Computed values

Crystal & Symmetry & Case & Method & Remark & E_surf [J m-2] \\
\hline
Fe2CoRh & P4/mmm & (103) surface & r2SCAN & - & 2.47 \\
lead tin iridium oxide PbSnIr2O6 & P63/m, No. 176 & (0001) surface plane & r2SCAN & may be polar & 0.80 \\
Rb2Pd intermetallic & Fm-3m, No. 225 & (331) surface plane & r2SCAN & - & 0.18 \\
L10 MgIn(110) surface & - & - & r²SCAN+rVV10 & - & 0.78 \\
molybdenum boride Mo2B & Fddd, No. 70 & (012) surface plane & r2SCAN & - & 3.22 \\
BeAlAsTe(21-30) surface & P63mc, No. 186 & - & r2SCAN & - & 0.68 \\
Nb3Mo4 intermetallic & R-3m, No. 166 & (10-10) surface plane & r2SCAN & - & 3.04 \\
Cs2RuOs(CN)6 & Fm-3m & (110) surface & r²SCAN+rVV10 & - & 1.07 \\
magnesium cadmium antimonide MgCd2Sb6 & I4122, No. 98 & (111) surface plane & r²SCAN+rVV10 & perhaps lowered by a distortion & 0.59 \\
titanium niobium vanadium oxide TiNb4V3O10 & C2/c, No. 15 & (201) surface plane & r²SCAN+U & - & 1.96 \\
barium hafnium oxide Ba6HfO8 & Fm-3m, No. 225 & (410) surface plane & r2SCAN & - & 0.58 \\
sodium magnesium vanadium oxide NaMg4V3O12 & I-42d, No. 122 & (102) surface plane & r2SCAN & - & 1.12 \\
sodium praseodymium tin sulfide NaPrSnS3 & P3m1, No. 156 & (01-11) surface plane & r²SCAN+rVV10 & - & 0.55 \\
Ge2Se(201) surface & Cmmm, No. 65 & - & r2SCAN & - & 0.48 \\
Ba3TiO5 & Amm2 & (120) surface & r2SCAN & - & 0.83 \\
Sn5As2Te2(01-12) surface & P-3m1, No. 164 & - & r²SCAN+rVV10 & - & 0.40 \\